Computed values

ωB97M-V/SMD//B3LYP-D4 gives the first transition state in the aqueous cleavage of the B-O bond of B(OH)2-OSi(OH)3 (a cluster model of borosilicate glass) by HF2⁻ (3 further explicit waters, etchant at 1 mol/L, associative path; at this point: B-F forms and H transfer) a Wiberg index of the scissile B–O bond to the leaving group of 0.91, a net atomic charge of the boron centre from intrinsic atomic orbitals of 0.92 e, an intrinsic atomic orbital (IAO) charge of the departing oxygen of -0.88 e and a Wiberg bond index (WBI) for the incipient B–F bond of 0.25.
transition-state theory on rev-vdW-DF2//r2SCAN+rVV10 gives the reaction Si-H* + ZrCl4 → Si-Cl* + ZrHCl3 (ligand's swap with surface hydrogen) on Si(100)-(2×1), with one H on each dimer atom (1.18 nm² cell) (remark: not checked against measurements; the products lie above the transition state) a log10 of the barrier-crossing rate in s⁻¹ per vacant site from the gas phase at 100 °C and 1 Torr of -7.9, a log10 of the barrier-crossing rate in s⁻¹ per vacant site from the gas phase at 200 °C and 1 Torr of -6.0, a log10 of the barrier-crossing rate in s⁻¹ per vacant site from the gas phase at 300 °C and 1 Torr of -4.8, a log10 of the barrier-crossing rate in s⁻¹ per vacant site from the gas phase at 400 °C and 1 Torr of -4.0, a log10(k/s⁻¹) from the adsorbed state at 100 °C of -2.0 and a log10(k/s⁻¹) from the adsorbed state at 200 °C of 0.9.
RPA+rSE@PBEsol//r2SCAN+rVV10 gives AlMe3 adsorbed on fluorinated bixbyite Y2O3(111), with 3.1 bridging F per nm² (molecular adsorbate, areal density 0.52 nm⁻²) (remark: not checked against measurements; counts from the monomer, though the vapour can be largely dimers) an Ead (negative values indicate attraction to the surface) of -2.43 eV.
HSE06 on r2SCAN geometries gives an O atom (bonded to 2 In and 2 Zn at 1.94 to 2.20 Å) in a-InGaZnO₄ cooled at a rate of 270 × 10¹² K/s (defect-free, melt-quenched sample 4) (remark: such values missed their lab check; a learned potential made the glass; the sign means little, as η is near 1) a ¹⁷O NMR quadrupolar coupling parameter C_Q of -2.83 MHz.
r2SCAN+rVV10 predicts that a free-standing (0001) film of 3 cation layers cut from wurtzite (P63mc) AlN (2×2 cell, with 3 × (OH⁻ added on the positive face and H⁺ added on the negative face) per 33 Å² cell) (remark: not checked against measurements; sensitive to the arrangement of H) has a ΔE_vac (P+ surface minus P− surface) of 0.84 eV.
PBE0-D3(BJ) predicts that gaseous Cr(triaz)3 (triaz: 1,3-diisopropyltriazenido) has a shortest centre–ligand Cr–N bond length of 2.019 Å, a longest Cr-N bond length, centre to ligand of 2.038 Å, a central Cr atomic charge from intrinsic atomic orbitals of 1.23 e and a Q_Bader of the central Cr of 1.78 e.
PBEsol predicts that Ge₄Na₃Pt₄ [I4̄3m] (relaxed using the r2SCAN functional) has an average Fermi velocity of 6.50 ×10⁵ m/s.
scalar-relativistic r2SCAN gives the calcium–palladium neutral-atom pair in isolation (lowest of the calculated electronic states) an E(HOMO) at a distance of 2 Å of -3.93 eV.
ωB97X-D3(BJ) gives gaseous ZrCl(NH2)3 (name: triamidochlorozirconium) a net Hirshfeld charge on the Zr atom of 0.73 e, a net Hirshfeld charge on the Cl atom of -0.26 e and a net charge of each amido ligand from Hirshfeld population analysis of -0.16 e.
rev-vdW-DF2 on r2SCAN+rVV10 geometries predicts that one Ne atom in Nb₂O₅ in the amorphous state (at one supercell's bottleneck, ringed by 7 Nb and 7 O atoms and centred 1.89 Å from the nearest atom of the empty host, with a closest Ne–O contact of 2.26 Å) (remark: not checked against measurements; a learned potential made the glass) has an activation energy of permeability (peak of the lowest-barrier path across the glass, gas-phase reference) of 1.42 eV and a percolation barrier for diffusion through the glass, measured from the deepest site of 1.46 eV.
CCSD(T)//ωB97X-D3(BJ) predicts that the gas-phase dissociative electron attachment e⁻ + SiMe2(SiH3) → SiMe2⁻ + SiH3 (remark: not checked against measurements) has a thermochemical reaction threshold ΔE(0 K) of 1.79 eV.
r2SCAN gives cleavage on the (100) plane of TaAl₃ (tantalum trialuminide) [I4/mmm] (D022 structure, cut between atomic planes 1.92 Å apart, with Ta and Al outermost on both sides) a cohesive stress at a rigid separation of 1.05 Å of 26.5 GPa, a cohesive stress at a rigid separation of 1.4 Å of 16.7 GPa, a cohesive stress at a rigid separation of 1.9 Å of 6.40 GPa, a cohesive stress at a rigid separation of 2.6 Å of 2.17 GPa and a cohesive stress at a rigid separation of 3.6 Å of 0.78 GPa.
DD-r2SCAN gives O substituting for N adjacent to P substituting for Si (O_{N}–P_{Si}) in beta-silicon nitride [P6₃/m] (ground-state structure at each charge state q) (remark: not checked against measurements) a P_min (q = -2, EF at VBM), lowest principal value of the elastic dipole tensor Pij (P > 0 for expansion) of 4.9 eV, a middle eigenvalue of the elastic dipole tensor, charge state -2, EF at the valence band maximum (positive for lattice expansion) of 8.3 eV and a largest principal elastic dipole component, q = -2, Fermi level referenced to and set at the VBM (positive sign for lattice dilation) of 13.3 eV.
r2SCAN predicts that half-Heusler MgNiSb [F-43m] (remark: not checked against measurements) has a PDOS_Sb-p(EF)/ΣPDOS(EF) of 42 %.
DD-r2SCAN gives interstitial O in α-quartz SiO2 [P3221] (net spin 1 μB at charge +1 and 0 μB at charge 0, in a metastable form at charge +1) a transition level ε(+/0) measured from the VBM of 2.71 eV and a transition level ε(+/0) measured down from the CBM of 7.87 eV.
PBEsol + Boltzmann transport with electron-phonon scattering predicts that B2 InY (remark: the same calculation in r2SCAN missed its lab check) has a phonon-limited electrical resistivity at 295 K of 27.8 μΩ·cm and an electron mean free path λ at 295 K, from the ρλ product and the phonon-limited resistivity of 8.40 nm.
HSE06 on r2SCAN+rVV10 geometries gives wurtzite AlN with Zn on 16.7% of the cation sites and Zr on 16.7% of the cation sites ((0001) film at +2% biaxial strain, one quasi-random Al32Zn8Zr8N48 cell) (remark: this method missed its lab check) a calculated band-gap energy (counting any defect levels) of 2.93 eV.
r2SCAN gives an In atom (bonded to 5 O; 3.42 Å from the defect) at an O vacancy (charge +2; the missing O was bonded to 3 In; nearest metals In at 2.2 Å, In at 2.6 Å, In at 2.7 Å, In at 3.4 Å and In at 3.7 Å) in In₂O₃ in the amorphous state (remark: such values missed their lab check, which had only other elements; a learned potential made the glass; includes a lasting rearrangement of the glass) a C_Q (e²qQ/h) of ¹¹⁵In of -301 MHz and an EFG tensor asymmetry of 0.50.
r2SCAN+rVV10 predicts that wurtzite Al₀.₇₅Sc₀.₂₅N in which Ca replaces 4.17% of the cations and O replaces 4.17% of the anions (zero external stress, random alloy modelled by one Al₃₄Sc₁₂Ca₂N₄₆O₂ SQS) has a volume per cation of 22.87 Å³, a c/a ratio of 1.543 and an average internal parameter u of 0.3932.
r2SCAN predicts that the Al-F pair (Al on Mo's site and F off-centre on a vacant Mo site) in Mo (molybdenum) [Im3̄m] (periodic simulation cell of 108 sites) has an Al–F distance in the lowest-energy configuration found of 2.45 Å.
PBE0-D3(BJ)//ωB97X-D3(BJ) gives the gas-phase reaction Al(CH3)3 + cyclo[CH2SiH2CH2SiH2] → Al(CH2SiH2CH2SiH2CH3)(CH3)2 (second reactant: a molecular model of a carbosilane ring of two Si; surface modeled: a low-k organosilicate) (remark: not checked against measurements; the new group bends back onto the metal, which a surface may not allow) an enthalpy change of the reaction at 298 K of -120.4 kJ/mol.
CCSD(T)//ωB97X-D3(BJ) predicts that the gas-phase dissociation YCl2I → YClI + Cl (remark: not checked against measurements) has a BDE(0 K) of 5.32 eV.
r2SCAN ΔSCF on r2SCAN+rVV10 geometries gives an N atom (bonded to 2 C and Ta; N-C 1.45 to 1.46 Å, N-Ta 1.98 Å) of intact adsorbed Ta(NMe2)5 on clean CoSi₂(111) surface with Si–Co–Si trilayer termination (θ = 0.91 nm⁻²) (remark: not checked against measurements; at best metastable, as a reacted form is lower) an initial-state part of the N 1s shift (relative to N bonded to 2 C and Ta in gaseous Ta(NMe2)5, 1.45, 1.45 and 1.98 Å from its heavy neighbours, after adding the adsorbate-free surface's work function) of 2.27 eV.
harmonic transition-state theory on RPBE//rev-vdW-DF2 predicts that the bond scission of adsorbed CHCHCCH that gives CHCCHC* and H* on copper (111) has a log10 of the forward rate constant in s⁻¹ at 200 °C of -4.1, a log10 of the forward rate constant in s⁻¹ at 300 °C of -1.1, a log10 of the forward rate constant in s⁻¹ at 400 °C of 1.1 and a log10 of the reverse rate coefficient in s⁻¹ per surface site at 300 °C, for unit coverages of the reacting species of 7.4.
unimolecular rate theory on ωB97M(2)//PBE0-D3(BJ) gives gaseous Al(N(CH3)2)F2 (10 Pa in 100 Pa N₂) (remark: the same calculation in ωB97M-V missed its lab check on main-group rates) a log10 of the total rate of unimolecular breakdown in one step, in s⁻¹, at 100 °C of -10.5, a log10 of the total rate of unimolecular breakdown in one step, in s⁻¹, at 200 °C of -5.5, a log10 of the total rate of unimolecular breakdown in one step, in s⁻¹, at 300 °C of -2.2, a log10 of the total rate of unimolecular breakdown in one step, in s⁻¹, at 400 °C of 0.2 and a decomposition temperature at a total one-step unimolecular rate of 0.01 s⁻¹ of 305 °C.
transition-state theory on optB88-vdW//r2SCAN+rVV10 (no better than guessing on published processes) gives the initial uptake of RuO4 with no inhibitor on bare Ru(0001) versus amorphous SiO2 with 4.1 OH per nm² (precursor at 10 Pa) (remark: r2SCAN+rVV10 missed its lab check on sticking probabilities; first steps on ideal surfaces, not a film's selectivity; one patch of a glass that a learned potential made; the limits are for a further step that takes 1 s or no time; the slab has a lower form; this approach missed its lab check on selectivity; uptake on Ru(0001) may be too high) a lower limit of the common logarithm of the Ru(0001)-to-SiO₂ uptake-rate ratio at 150 °C of 10.1, a lower limit of the common logarithm of the Ru(0001)-to-SiO₂ uptake-rate ratio at 250 °C of 9.0, a lower limit of the common logarithm of the Ru(0001)-to-SiO₂ uptake-rate ratio at 350 °C of 8.2, an upper limit of log10(R_Ru(0001)/R_SiO₂) for uptake at 150 °C of 22.2, an upper limit of log10(R_Ru(0001)/R_SiO₂) for uptake at 250 °C of 21.1 and an upper limit of log10(R_Ru(0001)/R_SiO₂) for uptake at 350 °C of 20.3.
binary-encounter-Bethe (BEB) theory on Hartree-Fock orbitals with an ωB97M-V threshold predicts that gaseous Sn(SiH3) (name: (silyl)tin) (remark: not checked against measurements) has a maximum total EI cross section of 10.0 Å² and an electron energy at which the ionization cross section peaks of 48 eV.
B2GP-PLYP-D3(BJ)//ωB97X-D3(BJ) predicts that the gas-phase dissociation MoOBr3 → MoBr3 + O (remark: not checked against measurements) has a BDE(0 K) of 6.44 eV.
r2SCAN predicts that Ta substituting for Ga (Ta_{Ga}) in beta-gallium(III) oxide [C2/m] (Ga_oct site, defect charge +2) has a tantalum–oxygen separation for the 5th to 6th closest neighbouring oxygen atoms of 2.08 Å and a bond-stretching force constant k between Ta and its 5th through 6th closest O atoms of 4.1 eV/Å².
HSE06 on r2SCAN geometries gives an In atom (bonded to 4 O; to 5 O without the defect; 2.72 Å from the defect) at an O vacancy holding one H (charge -1; as H on metal; the missing O was bonded to 1 In, 1 Ga and 1 Zn; nearest metals Ga at 1.8 Å, Zn at 2.1 Å, In at 2.7 Å, In at 3.0 Å and Zn at 3.0 Å) in amorphous InGaZnO_x (In/Ga/Zn molar ratio 5/1/6) (remark: such values missed their lab check, which had only other elements; a learned potential made the glass; it may ionize in a larger cell; metals trap two of the electrons, and in HSE06 such forms are almost never as stable as charge +1; includes a lasting rearrangement of the glass) a C_Q (e²qQ/h) of ¹¹⁵In of -283 MHz.
PBEsol predicts that the P21/c monoclinic phase of HfO₂ with Gd dopants at 6.25% of cation sites and charge-neutralizing O vacancies at 1.56% of sites (coherent with the (001) plane of the polar phase at +2% biaxial strain, in its own most stable orientation, one SQS supercell (Hf₃₀Gd₂O₆₃)) (remark: not checked against measurements) has a mean strain-clamped static permittivity, electronic plus ionic of 18.0, an out-of-plane static dielectric constant at constant strain, long and twofold axes lying in the film plane of 20.4, an average ion-clamped dielectric constant ε∞ of 4.87, a minimum principal static dielectric constant (clamped, constant strain) of 15.5, an intermediate principal value of the clamped static dielectric tensor of 18.2 and a largest principal static εr at constant strain of 20.4.
LAK on r2SCAN geometries gives an O atom (bonded to 1 In, 1 Ga and 1 Zn at 1.83 to 2.15 Å) in amorphous InGaZnO_x (In/Ga/Zn molar ratio 2/1/2) (defect-free, melt-quenched sample 2) (remark: such values missed their lab check; a learned potential made the glass) a ¹⁷O NMR quadrupolar coupling parameter C_Q of 4.68 MHz.